HSE06 predicts that a Ga atom (bonded to 1 O at 1.91 Å and 3 N at 1.93 to 1.97 Å; 3.5 Å from the defect's centre; 0.9 Å into the Al0.25Ga0.75N from the interface at the Ga face (0001) of Al0.25Ga0.75N) at interstitial H (charge +1; 0.7 Å into the amorphous Al2O3 from the interface at the Ga face (0001) of Al0.25Ga0.75N) in a stack of Al2O3 on (0001) Al0.25Ga0.75N (remark: one small model of the interface; the glass has partly ordered; a bond of the stack has broken) has a q_IAO(Ga) in the ground state of 0.94 e.

dielectric-dependent range-separated hybrid r2SCAN gives interstitial tungsten within the layer of free-standing single-layer 2H-MoS2 (remark: the same atoms are lower as another defect; such values missed their lab check) a (1+/0) charge transition level above the VBM of 0.64 eV, a (1+/0) charge transition level below the CBM of 2.11 eV and a charge-state transition energy E(+1/0) on the absolute vacuum scale of -6.01 eV.

RPBE//r2SCAN+rVV10 gives the reaction H2S(g) → SH* + H* (dissociative adsorption; SH goes to the Al atom and H to the As atom) at two bonded surface atoms (bare Al and bare As) on clean AlAs(110) (1.36 nm² cell) (remark: r2SCAN+rVV10 missed its lab check on barriers) an Ea (from the adsorbed state) of 0.85 eV, a relative energy of the TS (separated reactants = 0) of 0.36 eV and an Ea,rev of 1.06 eV.

rev-vdW-DF2 on r2SCAN+rVV10 geometries gives the reaction Si-Si + HBr → Si-Br + H-Si of one molecule with one Si-Si bond in hydrogenated amorphous silicon, with 10% H (modelled as H12Si108) (at one 2.29 Å bond picked as typical, with the attacked Si bonded to 1 H and 3 Si, and the leaving Si to 4 Si at angles of 103°, 113° and 123° to the bond) (remark: the same calculation in r2SCAN+rVV10 missed its lab check on reaction energies; a learned potential made the glass; other bonds change too; some cells of the glass have a lower form; the attacked bond doesn't fully break) a product-state energy with the free molecule plus empty glass as the zero of energy (negative = more stable) of 0.65 eV.

HSE06 gives Nb replacing Zr paired with Si replacing Zr in m-zirconia (charge 0, spin 1/2, about C1 symmetry, nucleus: O with 3 Zr at 2.13 to 2.21 Å and 1 Nb at 2.24 Å, 2.24 Å from the atom with the most spin) an isotropic ¹⁷O hyperfine constant A_iso of 2.15 MHz, a ¹⁷O dipolar hyperfine coupling T (A∥ = a_iso + 2T) of -2.35 MHz, a ¹⁷O quadrupolar coupling constant CQ of -1.38 MHz, a quadrupole asymmetry parameter of 0.45, a net spin within the atom's Voronoi cell of 0.028 electrons and an integrated p spin density inside the atomic PAW sphere of 0.002 electrons.

r2SCAN gives an Zn atom inserted into amorphous Ta50N32O18 (initial guess: largest voids, structure relaxed, mean across sites) (remark: not checked against measurements; a learned potential made the glass; the glass settled further at some sites) a solution energy relative to bulk Zn of 0.87 eV.

r2SCAN gives interstitial Li at the In core of the 60° perfect dislocation in indium phosphide (InP) [F-43m, no. 216] (Burgers vector 1/2⟨110⟩, line along ⟨110⟩, glide plane (111), core structure: glide set, with a 5/7 ring and a single period, one defect per 16.7 Å of line) (remark: this method missed its lab check in Si; includes the potential of a charged line, which depends on the cell) a defect–dislocation binding energy at EF = EV + 0.22 eV, positive for attraction of -0.01 eV and a defect–dislocation binding energy at EF = EV + 0.89 eV, positive for attraction of -0.01 eV.

rev-vdW-DF2//r2SCAN+rVV10 gives the removal of one surface atom as Zr(g) on H-adsorbed ZrN(100) (θ = 14.3 H/nm², initially adsorbate-free surface) (A = 0.84 nm² per surface cell) (remark: not checked against measurements; a rebuilt layer, which a real surface needn't reach; an upper bound) an energy required for removal at the least strongly held site found, any ligands being taken from the surface of 9.37 eV.

r2SCAN predicts that a Ga atom (bonded to 4 O; 3.90 Å from the defect) at an O vacancy (charge 0; the missing O was bonded to 3 Ga; nearest metals Ga at 1.6 Å, Ga at 1.7 Å, Ga at 1.8 Å, Ga at 3.2 Å and Ga at 3.4 Å) in amorphous Ga2O3 (remark: such values missed their lab check; a learned potential made the glass) has a gallium-71 quadrupolar coupling C_Q of -19.3 MHz and a η (EFG) of 0.81.

r2SCAN predicts that an O atom (bonded to 4 In; 2.76 Å from the defect) at an O vacancy holding one H (charge -1; as H on metal; the missing O was bonded to 3 In; nearest metals In at 1.8 Å, In at 2.0 Å, In at 3.0 Å, In at 3.5 Å and Zn at 3.5 Å) in amorphous ternary oxide containing indium and zinc in a mole ratio of 2 to 1 (remark: such values missed their lab check; a learned potential made the glass; it may ionize in a larger cell; metals trap two of the electrons, and in HSE06 such forms are almost never as stable as charge +1; includes a lasting rearrangement of the glass) has an electric quadrupole coupling constant C_Q of the O-17 nucleus of -1.68 MHz and a η (EFG) of 0.33.

rev-vdW-DF2 gives CH3CH2C adsorbed on the Si-terminated HfSi(210) surface (b < c < a) a net QTAIM charge on the adsorbate of -1.48 e, a Δφ on adsorption at 1.07 nm² per adsorbate of -0.22 eV and a highest unscaled harmonic adsorbate frequency ω_max of 3009 cm^-1.

ωB97M-V//ωB97X-D3(BJ) predicts that the gas-phase dissociative ionization e⁻ + MnCp(C2H4)(CO)2 → MnCp(CO)2 + C2H4⁺ + 2 e⁻ (remark: not checked against measurements; the double hybrid and the other functionals disagree; a ground state's spin is unsure) has a thermodynamic threshold (T = 0 K) of 11.36 eV.